Calculations on an H atom (of a hydroxyl; nearest O at 0.970 and 2.24 Å; its O has In at 2.17 Å (which has 5 O), In at 2.33 Å (6 O), In at 2.34 Å (5 O)) at interstitial H (charge +1; as a hydroxyl; nearest metals In at 2.5 Å, In at 2.5 Å, In at 2.6 Å, In at 2.7 Å and In at 3.5 Å) in amorphous In-Zn oxide (In:Zn = 1:2) with DFT-r2SCAN (remark: such values missed their lab check, which had only other elements; a learned potential made the glass; includes a lasting rearrangement of the glass) yield a ²H QCC (C_Q) of 0.286 MHz and an EFG asymmetry parameter η of 0.01.
With DFT-r2SCAN, we obtain for an H atom (neighbours In at 1.90 Å (which has 4 O), In at 2.04 Å (5 O); nearest O at 2.57 and 2.64 Å) at interstitial H (charge -1; as H on metal; nearest metals In at 1.9 Å, In at 2.0 Å, In at 2.8 Å, In at 3.0 Å and In at 3.3 Å) in In2O3 in the amorphous phase (remark: such values missed their lab check, which had only other elements; a learned potential made the glass; usually not the lowest form at this charge) a ²H QCC (C_Q) of 0.055 MHz and an EFG asymmetry parameter η of 0.14.
Calculations on an H atom (neighbours Ga at 1.59 Å (which has 4 O), Ga at 2.11 Å (4 O); nearest O at 2.52 and 2.62 Å) at an O vacancy holding two H (charge +2; as one H on metal and a hydroxyl; the missing O was bonded to 2 Ga and 1 Zn; nearest metals Ga at 1.9 Å, Ga at 1.9 Å, Ga at 2.9 Å, Zn at 3.0 Å and Zn at 3.3 Å) in a-GaZnO (Ga:Zn = 1:2) with DFT-r2SCAN (remark: such values missed their lab check, which had only other elements; a learned potential made the glass) yield a ²H QCC (C_Q) of 0.081 MHz and an EFG asymmetry parameter η of 0.05.
With HSE06 on r2SCAN geometries, we obtain for an H atom (neighbours In at 1.82 Å (which has 4 O), In at 2.10 Å (4 O); nearest O at 2.61 and 2.71 Å) at an O vacancy holding one H (charge +1; as H on metal; the missing O was bonded to 3 In and 1 Ga; nearest metals In at 2.0 Å, In at 2.1 Å, Ga at 2.4 Å, In at 2.6 Å and In at 3.8 Å) in a-InGaO (In:Ga = 1:1) (remark: such values missed their lab check, which had only other elements; a learned potential made the glass) a ²H QCC (C_Q) of 0.053 MHz and an EFG asymmetry parameter η of 0.38.
Calculations on an H atom (neighbours Zn at 1.76 Å (which has 4 O), In at 2.01 Å (4 O); nearest O at 2.63 and 2.80 Å) at interstitial H (charge -1; as H on metal; nearest metals Zn at 1.8 Å, In at 2.0 Å, In at 3.3 Å, In at 3.3 Å and In at 3.4 Å) in a-InZnO (In:Zn = 5:1) with DFT-r2SCAN (remark: such values missed their lab check, which had only other elements; a learned potential made the glass; usually not the lowest form at this charge) yield a ²H QCC (C_Q) of 0.047 MHz and an EFG asymmetry parameter η of 0.30.
With LAK on r2SCAN geometries, we obtain for an H atom (neighbours Ga at 1.54 Å (which has 3 O); nearest O at 2.56 and 2.59 Å) at an O vacancy holding one H (charge -1; as H on metal; the missing O was bonded to 1 In and 2 Ga; nearest metals Ga at 1.7 Å, In at 1.8 Å, Ga at 2.1 Å, Ga at 3.0 Å and Ga at 3.5 Å) in amorphous In-Ga-Zn-O (In:Ga:Zn = 2:3:1) (remark: such values missed their lab check, which had only other elements; a learned potential made the glass; the structure isn't a minimum in HSE06; metals trap two of the electrons, and in HSE06 such forms are almost never as stable as charge +1; includes a lasting rearrangement of the glass) a ²H QCC (C_Q) of 0.086 MHz and an EFG asymmetry parameter η of 0.02.
With DFT-r2SCAN, we obtain for an H atom (of a hydroxyl; nearest O at 0.974 and 2.27 Å; its O has In at 2.14 Å (which has 6 O), In at 2.20 Å (5 O), In at 2.39 Å (6 O)) at an O vacancy holding two H (charge +2; as one H on metal and a hydroxyl; the missing O was bonded to 2 In and 1 Ga; nearest metals Ga at 1.8 Å, In at 2.0 Å, In at 2.3 Å, In at 3.2 Å and In at 3.5 Å) in amorphous In-Ga-Zn-O (In:Ga:Zn = 10:1:1) (remark: such values missed their lab check, which had only other elements; a learned potential made the glass) a ²H QCC (C_Q) of 0.271 MHz and an EFG asymmetry parameter η of 0.04.
With DFT-r2SCAN, we obtain for an H atom (of a hydroxyl; nearest O at 0.972 and 2.93 Å; its O has Zn at 1.98 Å (which has 4 O), Zn at 1.98 Å (4 O), Zn at 2.15 Å (5 O)) at interstitial H (charge -1; as a hydroxyl; nearest metals Zn at 2.4 Å, Zn at 2.5 Å, Zn at 2.5 Å, Zn at 2.8 Å and Zn at 3.1 Å) in a-GaZnO (Ga:Zn = 1:5) (remark: such values missed their lab check, which had only other elements; a learned potential made the glass; it may ionize in a larger cell; metals trap two of the electrons, and in HSE06 such forms are almost never as stable as charge +1) a ²H QCC (C_Q) of 0.282 MHz and an EFG asymmetry parameter η of 0.03.